r2SCAN run on Pd4Pt2Sn [C2/m] finished: Fermi-level density of states g(E_F) in the presence of SOC = 0.59 per eV per atom
r²SCAN+U run on MnAmSe2O6Cl [P-1] finished: energy above the ground-state hull = 0.0 meV per atom, ρ = 5.48 g cm⁻³, ΔH_f (incl. SOC) = -1.794 eV atom⁻¹
r2SCAN run on Ga3In2Mg4 [C2/m] finished: absorption cross section per unit volume of a small sphere in water from 400 to 700 nm = 5.5 μm²/μm³, absorption cross section per unit volume of a small sphere in water from 700 to 1350 nm = 1.5 μm²/μm³
r2SCAN run on Remeika phase Sn13Co4Gd3 finished: nearest-neighbour bond length d(Co–Sn) = 2.59 angstrom, smallest tin–tin separation d_min = 3.00 angstrom, nearest-neighbour bond length d(Gd–Sn) = 3.30 angstrom